Computed values

## bilayer of WSiGeN4 (N-Si-N-W-N-Ge-N from the bottom) in AbBcBbA CbBaBbC stacking, stacking listed bottom to top, anions in uppercase
DFT-LDA results
remark: not checked against measurements
total energy minus that of the AbBcBbA BaAcAaB stacking: 45.05 meV per unit cell
interlayer spacing d (between the facing atomic planes): 3.106 Å
electrostatic potential difference (vacuum above minus vacuum below): -963.5 mV
interlayer shear mode frequency in the rigid-layer approximation: 6.1 1/cm
rigid-layer breathing mode frequency: 18.9 1/cm